Computed values

According to r²SCAN + SOC, monoclinic BiGaO₃ (space group Cm) has a r²SCAN energy gap with spin-orbit interaction of 2.38 eV. According to r²SCAN + SOC, rhombohedral CsAg₂InBr₆ (space group R3) has a r²SCAN energy gap with spin-orbit interaction of 1.47 eV. According to r²SCAN + SOC, C12H14BiBr5N2 (space group P21) has a r²SCAN energy gap with spin-orbit interaction of 1.54 eV. At the r²SCAN + SOC level, monoclinic KHg(SCN)₃ (space group P2₁/m) shows a r²SCAN energy gap with spin-orbit interaction of 2.35 eV. At the r²SCAN + SOC level, orthorhombic CaScO(BO₃) (space group Pnma) shows a r²SCAN energy gap with spin-orbit interaction of 4.83 eV. At the r²SCAN + SOC level, cubic CaTa₂O₆ (space group Fm-3m) shows a r²SCAN energy gap with spin-orbit interaction of 2.50 eV. Experimentally, CaTa2O6 (phase not stated) has a band gap of 4.0 eV. At the r²SCAN + SOC level, orthorhombic Rb₂AgBi (space group Cmcm) shows a r²SCAN energy gap with spin-orbit interaction of 0.93 eV. At the r²SCAN + SOC level, triclinic C₁₂H₁₈N₈O₆ (space group P-1) shows a r²SCAN energy gap with spin-orbit interaction of 3.10 eV.